DFT results

We ran PBEsol on SnZnAu2Sr (I-4m2, No. 119) and found that its K0 is 73 GPa.
We ran MACE-MPA-0 (machine-learned potential) on MnZrSrBaO6 (F-43m, No. 216) (remark: not the ground state) and found that its K0 is 141 GPa.
When InNiPdMg (F-43m, No. 216) is calculated with BLYP, the K0 is 100 GPa.
We ran PBEsol on MoV2Ge6 (C222, No. 21) and found that its K0 is 160 GPa.
We ran PBEsol on ScMg4Ca3 (P4/mmm, No. 123) and found that its K0 is 31 GPa.
When AlPt2Mg (P4/mmm, No. 123) is calculated with PET-OMat-S (machine-learned potential), the K0 is 143 GPa.
We ran PBEsol on Ca5Au4Ge (P4/mmm) and found that its K0 is 56 GPa.
When Zn2AuAg3Pd4 (Amm2, No. 38) is calculated with PBEsol, the K0 is 155 GPa.